Simulation summary

Crystal & Space group & System & Method & Remark & Result \\
\hline
HfZrO4 & Pc & Sc on Hf's site next to Ta on Hf's site, polar orthorhombic phase, Hf and Zr in alternate (001) planes, charge +1, spin 1/2, about C1 symmetry, nucleus: O with 1 Sc at 2.16 Å, 1 Hf at 2.25 Å and 1 Zr at 2.27 Å, with the most spin & HSE06 & - & isotropic ¹⁷O hyperfine coupling a -46.1 MHz; axial ¹⁷O hyperfine coupling b (A∥ = a + 2b) -121 MHz; quadrupole coupling eQVzz/h of ¹⁷O -13.9 MHz; field-gradient asymmetry η 0.04; net spin on the atom (in its Voronoi cell) 0.811 electrons; net s spin on the atom (in its PAW sphere) 0.012 electrons \\
monoclinic zirconium dioxide & - & Cl$_{\mathrm{O}}$–Nb$_{\mathrm{Zr}}$ pair, charge 0, spin 1, on the O site with 3 Zr at a mean 2.09 Å, about C1 symmetry, nucleus: O with 3 Zr at 2.15 to 2.24 Å and 1 Nb at 2.24 Å, 2.24 Å from the atom with the most spin & HSE06 & - & isotropic ¹⁷O hyperfine coupling a 1.18 MHz; axial ¹⁷O hyperfine coupling b (A∥ = a + 2b) 1.18 MHz; quadrupole coupling eQVzz/h of ¹⁷O -1.36 MHz; field-gradient asymmetry η 0.55; net spin on the atom (in its Voronoi cell) 0.046 electrons; net p spin on the atom (in its PAW sphere) 0.005 electrons \\
tetragonal SrTiO3 & I4/mcm & Cr on Ti's site, charge -1, spin 3/2, about C1 symmetry, nucleus: O with 2 Ti at 1.89 to 2.03 Å and 3 Sr at 2.71 to 2.78 Å, 4.31 Å from the atom with the most spin, mean of 2 alike & r2SCAN on HSE06 geometries & some of the distortion may be the host's own; its structure isn't quite that of the measured centre; in a test radical the isotropic part was over 25% off the all-electron value & isotropic ¹⁷O hyperfine coupling a -0.11 MHz; axial ¹⁷O hyperfine coupling b (A∥ = a + 2b) -0.25 MHz \\
monoclinic HfO2 & P21/c, No. 14 & technetium atom occupying a hafnium lattice site, charge +2, spin 1/2, about C1 symmetry, nucleus: O with 1 Tc at 1.99 Å and 3 Hf at 2.21 to 2.33 Å, 1.99 Å from the atom with the most spin & HSE06 & - & isotropic ¹⁷O hyperfine coupling a -0.95 MHz; axial ¹⁷O hyperfine coupling b (A∥ = a + 2b) -6.35 MHz; quadrupole coupling eQVzz/h of ¹⁷O -5.10 MHz; field-gradient asymmetry η 0.51; net spin on the atom (in its Voronoi cell) 0.021 electrons; net p spin on the atom (in its PAW sphere) 0.008 electrons \\
α-quartz SiO2 & P3221 & Hf on Si's site next to S on O's site, charge -1, spin 1/2, about C1 symmetry, nucleus: O with 2 Si at 1.59 to 1.64 Å, 3.82 Å from the atom with the most spin & r2SCAN on HSE06 geometries & this charge is never the stable one; in a test radical the isotropic part was over 25% off the all-electron value & isotropic ¹⁷O hyperfine coupling a -21.4 MHz; axial ¹⁷O hyperfine coupling b (A∥ = a + 2b) -4.58 MHz \\
anatase TiO2 & I41/amd & Ni on Ti's site, charge +1, spin 1/2, about Cs symmetry, nucleus: O with 1 Ni at 1.84 Å and 2 Ti at 1.95 to 1.97 Å, 3.65 Å from the atom with the most spin & HSE06 & a lower, rearranged state exists & isotropic ¹⁷O hyperfine coupling a 7.36 MHz; axial ¹⁷O hyperfine coupling b (A∥ = a + 2b) 2.78 MHz; quadrupole coupling eQVzz/h of ¹⁷O -7.20 MHz; field-gradient asymmetry η 0.23; net spin on the atom (in its Voronoi cell) -0.016 electrons; net s spin on the atom (in its PAW sphere) -0.001 electrons \\
β-gallium(III) oxide & C2/m & Ti$_{\mathrm{Ga}}$–O$_{\mathrm{i}}$ pair, charge 0, spin 1/2, on the Ga site with 6 O at a mean 2.00 Å, about C1 symmetry, nucleus: O with 1 Ti at 1.93 Å, 1 O at 1.97 Å and 1 Ga at 2.01 Å, part of the defect and with the most spin & r2SCAN on HSE06 geometries & this charge is never the stable one; in a test radical the isotropic part was over 25% off the all-electron value & isotropic ¹⁷O hyperfine coupling a -70.4 MHz; axial ¹⁷O hyperfine coupling b (A∥ = a + 2b) -97.5 MHz \\
θ-aluminum oxide & - & Si$_{\mathrm{Al}}$–H$_{\mathrm{i}}$ pair, charge +1, spin 1/2, on the Al site with 4 O at a mean 1.77 Å, about C1 symmetry, nucleus: O with 1 Si at 1.66 Å and 2 Al at 1.81 to 1.91 Å, 2.47 Å from the atom with the most spin & DD-PBE0 on HSE06 geometries & this charge is never the stable one & isotropic ¹⁷O hyperfine coupling a -40.7 MHz; axial ¹⁷O hyperfine coupling b (A∥ = a + 2b) -8.53 MHz; quadrupole coupling eQVzz/h of ¹⁷O 4.69 MHz; net spin on the atom (in its Voronoi cell) 0.051 electrons \\
rutile germania & P4$_{2}$/mnm & As$_{\mathrm{Ge}}$–H$_{\mathrm{i}}$ pair, charge +1, spin 1/2, about C1 symmetry, nucleus: O with 1 H at 0.99 Å, 2 Ge at 1.95 to 1.98 Å and 1 As at 2.21 Å, 2.21 Å from the atom with the most spin & r2SCAN on HSE06 geometries & this charge is never the stable one; in a test radical the isotropic part was over 25% off the all-electron value & isotropic ¹⁷O hyperfine coupling a -84.2 MHz; axial ¹⁷O hyperfine coupling b (A∥ = a + 2b) -15.3 MHz \\
bixbyite In2O3 & Ia-3 & N on O's site next to N on O's site, charge +2, spin 1, about C2 symmetry, nucleus: O with 4 In at 2.10 to 2.28 Å, 3.25 Å from the atom with the most spin, mean of 2 alike & HSE06 & - & isotropic ¹⁷O hyperfine coupling a -4.50 MHz; axial ¹⁷O hyperfine coupling b (A∥ = a + 2b) -1.25 MHz; quadrupole coupling eQVzz/h of ¹⁷O -1.62 MHz; field-gradient asymmetry η 0.35; net spin on the atom (in its Voronoi cell) 0.014 electrons; net s spin on the atom (in its PAW sphere) 0.001 electrons \\
magnesium oxide & Fm-3m & F$_{\mathrm{O}}$–V$_{\mathrm{Mg}}$ pair, charge +2, spin 3/2, about C2v symmetry, nucleus: O with 6 Mg at 2.08 to 2.14 Å, 2.93 Å from the atom with the most spin, mean of 4 alike & DD-PBE0 on HSE06 geometries & HSE06, which gave the structure, may spread the hole too far & isotropic ¹⁷O hyperfine coupling a -0.89 MHz; axial ¹⁷O hyperfine coupling b (A∥ = a + 2b) -1.57 MHz; quadrupole coupling eQVzz/h of ¹⁷O -0.67 MHz; net spin on the atom (in its Voronoi cell) 0.025 electrons \\
A-lanthana & - & Ni$_{\mathrm{La}}$ defect, charge -2, spin 1/2, about C1 symmetry, nucleus: O with 1 Ni at 2.10 Å and 5 La at 2.58 to 2.84 Å, 2.1 Å from the atom with the most spin & HSE06 & - & isotropic ¹⁷O hyperfine coupling a -29.4 MHz; axial ¹⁷O hyperfine coupling b (A∥ = a + 2b) -7.61 MHz; quadrupole coupling eQVzz/h of ¹⁷O -1.56 MHz; field-gradient asymmetry η 0.15; net spin on the atom (in its Voronoi cell) 0.038 electrons; net s spin on the atom (in its PAW sphere) 0.004 electrons \\